{"formula": "gaseous Mg(SH)", "case": "name: (sulfanyl)magnesium", "xc": "CCSD(T)//ωB97X-D3(BJ)", "remark": "not checked against measurements", "vertical ionization energy [eV]": 7.29, "adiabatic ionization energy [eV]": 7.27, "vertical electron affinity [eV]": 1.37, "adiabatic electron affinity [eV]": 1.47, "anion vertical detachment energy [eV]": 1.54}
{"formula": "gaseous NiBr2", "case": "name: nickel dibromide", "xc": "PBE0-D3(BJ)//ωB97X-D3(BJ)", "remark": "not checked against measurements", "vertical ionization energy [eV]": 10.36, "adiabatic electron affinity [eV]": 2.94}
{"formula": "gaseous CoCp(CO)(N2)", "case": "name: carbonyl(cyclopentadienyl)(dinitrogen)cobalt", "xc": "PBE0-D3(BJ)//ωB97X-D3(BJ)", "remark": "the double hybrid and the other functionals disagree; a ground state's spin is unsure", "vertical ionization energy [eV]": 6.93}
{"formula": "gaseous SnMe3(NCO)", "case": "name: (isocyanato)trimethyltin", "xc": "PBE0-D3(BJ)//ωB97X-D3(BJ)", "remark": "not checked against measurements", "vertical ionization energy [eV]": 9.47, "adiabatic ionization energy [eV]": 9.01, "adiabatic electron affinity [eV]": 0.15, "anion vertical detachment energy [eV]": 1.99}
{"formula": "gaseous IrCp(CO)(PH3)", "case": "name: carbonyl(cyclopentadienyl)(phosphine)iridium", "xc": "ωB97M-V//ωB97X-D3(BJ)", "remark": "not checked against measurements", "vertical ionization energy [eV]": 6.96, "adiabatic ionization energy [eV]": 6.64}
{"formula": "gaseous Pd(allyl)F", "case": "name: (allyl)fluoropalladium", "xc": "r²SCAN-D4//ωB97X-D3(BJ)", "remark": "not checked against measurements", "vertical ionization energy [eV]": 9.01, "adiabatic ionization energy [eV]": 8.74, "vertical electron affinity [eV]": 0.75, "adiabatic electron affinity [eV]": 1.20, "anion vertical detachment energy [eV]": 1.54}
{"formula": "gaseous TaO2I", "case": "name: iododioxotantalum", "xc": "CCSD(T)//ωB97X-D3(BJ)", "remark": "not checked against measurements", "vertical ionization energy [eV]": 10.12, "adiabatic ionization energy [eV]": 9.76, "adiabatic electron affinity [eV]": 2.79}
{"formula": "gaseous OsH4", "case": "name: osmium tetrahydride", "xc": "ωB97M-V//ωB97X-D3(BJ)", "remark": "not checked against measurements", "vertical ionization energy [eV]": 9.17, "adiabatic ionization energy [eV]": 8.47, "vertical electron affinity [eV]": 0.55, "adiabatic electron affinity [eV]": 1.16, "anion vertical detachment energy [eV]": 1.62}
{"formula": "gaseous Ir(NMe2)2", "case": "name: bis(dimethylamido)iridium", "xc": "PBE0-D3(BJ)//ωB97X-D3(BJ)", "remark": "not checked against measurements", "vertical ionization energy [eV]": 7.15, "vertical electron affinity [eV]": 0.91, "adiabatic electron affinity [eV]": 1.00, "anion vertical detachment energy [eV]": 0.97}
{"formula": "gaseous La(NH2)", "case": "name: amidolanthanum", "xc": "ωB97M-V//ωB97X-D3(BJ)", "remark": "not checked against measurements; not a one-electron transition, so may not be a spectrum's first strong band", "vertical ionization energy [eV]": 5.30}
{"formula": "gaseous BH2(NHMe)", "case": "name: (methylamino)borane", "xc": "r²SCAN-D4//ωB97X-D3(BJ)", "remark": "this method's mean absolute error is over its lab check's limit", "vertical ionization energy [eV]": 10.11}
{"formula": "gaseous W(vinyl)F5", "case": "name: pentafluoro(vinyl)tungsten", "xc": "ωB97M-V//ωB97X-D3(BJ)", "remark": "not checked against measurements", "vertical ionization energy [eV]": 10.97, "adiabatic ionization energy (the cation is rearranged) [eV]": 9.24, "vertical electron affinity [eV]": 2.63, "adiabatic electron affinity [eV]": 3.11, "anion vertical detachment energy [eV]": 3.56}
{"formula": "gaseous SbH2(NHMe)", "case": "name: dihydrido(methylamido)antimony", "xc": "CCSD(T)//ωB97X-D3(BJ)", "remark": "not checked against measurements", "vertical ionization energy [eV]": 8.97, "adiabatic ionization energy [eV]": 8.14}
{"formula": "gaseous c-C4H6F2", "case": "name: 1,1-difluorocyclobutane", "xc": "CCSD(T)//ωB97X-D3(BJ)", "vertical ionization energy [eV]": 11.56, "adiabatic ionization energy [eV]": 10.28}
{"formula": "gaseous V(O)Me", "case": "name: methyloxovanadium", "xc": "CCSD(T)//ωB97X-D3(BJ)", "remark": "not checked against measurements; spin-contaminated", "vertical ionization energy [eV]": 7.96}
{"formula": "gaseous BiCl2", "case": "name: bismuth dichloride", "xc": "B2GP-PLYP-D3(BJ)//ωB97X-D3(BJ)", "remark": "not checked against measurements", "vertical ionization energy [eV]": 8.35, "adiabatic ionization energy [eV]": 8.32, "vertical electron affinity [eV]": 1.91, "adiabatic electron affinity [eV]": 2.39, "anion vertical detachment energy [eV]": 3.39}